compound & space group & functional & result & experiment \\
\hline
La2Mg16Al & R3m & r2SCAN meta-GGA & states at the Fermi level 0.29 per eV per atom & - \\
HfFe4Sb & F-43m & r2SCAN meta-GGA & unscreened plasma energy of free electrons 1.56 eV; lowest plasmon 18.46 eV; sunlight absorbed by an opaque piece 41 %; daylight through a 10 nm film 15 %; mean interband ε2 from 800 to 2500 nm 43 & - \\
SmNi2B2 & C2/c & r2SCAN meta-GGA & mean interband ε2 from 800 to 2500 nm 33 & - \\
MnRe2O8 & C2/m & r2SCAN+U+rVV10 & shear modulus 19.6 GPa; Young's modulus 45.7 GPa; Poisson ratio 0.16; density 5.78 g/cm³; hydrostatic bulk modulus 15.8 GPa; universal anisotropy index 4.0 & MnRe2O8 (phase not stated): density = 5.12 g/cm³ \\
Mg2Hg2RuO6 & C2/m & r2SCAN meta-GGA & mean electron mass 1.80 m_e & - \\
ordered Ba1.5Ca1.5Ag2 & Amm2 & r2SCAN meta-GGA & elastic constant (C44) 8.8 GPa; elastic constant (C55) 14.8 GPa; elastic constant (C66) 15.3 GPa & - \\
niobium triselenide & P2_1/m & r2SCAN+rVV10 & plasma frequency 1.74 eV; rms Fermi velocity 3.91 ×10⁵ m/s; resistivity times mean free path 64.3 ×10⁻¹⁶ Ω m²; lowest plasma frequency 0.48 eV; highest plasma frequency 2.84 eV; resistivity times mean free path along best axis 24.5 ×10⁻¹⁶ Ω m² & plasma energy = 1.15 eV (along chain direction) \\
LaPd2Zn5 & Immm & r2SCAN meta-GGA & reflectance (450 nm) 64 %; reflectance (550 nm) 73 %; reflectance (633 nm) 77 %; reflectance (650 nm) 77 % & - \\